Calculated properties

orthorhombic Cs2CdClF3 (No. 71); LDA (remark: doubtful: it includes the strain energy of another functional's geometry); energy of mixing ΔE_mix (reference states: Cs2CdCl4 and Cs2CdF4, both in space group I4/mmm): 87.66 meV/atom
Cs2CdCl2F2 (I4/mmm); PBE+D3(BJ) (remark: doubtful: the cell and its end members may not have kept one structure); energy of mixing ΔE_mix (reference states: Cs2CdCl4 and Cs2CdF4, both in space group I4/mmm): 95.96 meV/atom